Simulation summary

We ran r²SCAN on a (1 1 0)-oriented MgHgSi surface (F-43m) and found that its surface energy is 0.65 J/m2.
We ran Boltzmann equation in PET-MAD, on a structure that the potential relaxed and DFT didn't on Al2SiO5 (Pnnm) (temperature: 600) and found that its share of the lattice thermal conductivity that is tunnelling between modes at 600 K by the Boltzmann equation in a learned potential is 23.20 %, its share of the heat-carrying phonons' scattering that is by four-phonon collisions at 600 K by the Boltzmann equation in a learned potential is 9.4 %, its free path beyond which half of the heat is carried at 600 K by the Boltzmann equation in a learned potential is 16.1 nm, its lattice thermal conductivity along a at 600 K by the Boltzmann equation in a learned potential is 3.87 W/(m K), its lattice thermal conductivity along b at 600 K by the Boltzmann equation in a learned potential is 6.32 W/(m K) and its lattice thermal conductivity along c at 600 K by the Boltzmann equation in a learned potential is 5.34 W/(m K).